First-principles data

| Compound | System | Theory | Energy difference ΔE with respect to the unstrained lattice [meV per atom] | Average in-plane stress (tensile positive) [GPa] |
|---|---|---|---|---|
| open-framework silicon (Si24) | under biaxial strain of -2.25% in the (001) plane, other dimensions fixed | spline MEAM (force field) | 21.71 | -7.509 |